- La substitutional at the W site of freestanding single-layer 2H-WS2: r2SCAN+rVV10 (remark: not checked against measurements) formation energy when neutral (from double-hcp La and bcc W) 2.33 eV
- Zr_W with adjacent adsorbed H in monolayer 2H-WSe2 without substrate: HSE06 (remark: the same atoms are lower as another defect; not checked against measurements) formation energy when neutral (from hcp Zr, H2 gas and bcc W) -0.56 eV